{"formula": "white tin (tin)", "case": "uniaxially strained by +2.4% along [001], zero transverse strain", "xc": "SG4", "electronic density of states near the Fermi level (within about 0.2 eV) [states/eV per atom]": 0.470, "avg. Fermi velocity v_F [10⁵ m/s]": 12.63, "uniaxial stress σ (positive in tension) [GPa]": 2.096}
{"formula": "rhombohedral Fe₃RhSi₄", "sg": "R3, rhombohedral", "xc": "HSE12s", "remark": "doubtful", "softest optical mode frequency at q = 0 (negative if unstable) [1/cm]": 144.2}